crystal & symmetry & method & remark & ω_max(Γ) [cm-1] \\
\hline
Cu1 Pd2 Sc1 & I4/mmm, no. 139 & MACE-MPA-0 (machine-learned potential) & without LO-TO splitting & 206 \\
AgInTiS3 & Cmcm & DFT (PBEsol) & without LO-TO splitting & 363 \\
Al4 Ni5 Zr1 & P4/mmm, no. 123 & PET-OMat-S (machine-learned potential) & without LO-TO splitting & 350 \\
Ag1 Ca2 & Pnma, no. 62 & DFT (PBEsol) & without LO-TO splitting & 169 \\
Hg1 S1 Se2 Zn2 & I-4m2, no. 119 & SevenNet-l3i5 (machine-learned potential) & without LO-TO splitting & 259 \\
K2HgSeTe & P21/m & MACE-MPA-0 (machine-learned potential) & without LO-TO splitting & 189 \\
CsKPt2O4 & Amm2 & DFT (PBEsol) & without LO-TO splitting & 632 \\
ordered Hg0.6Zn0.4Te & R3m, no. 160 & Stillinger-Weber (force field) & without LO-TO splitting & 265 \\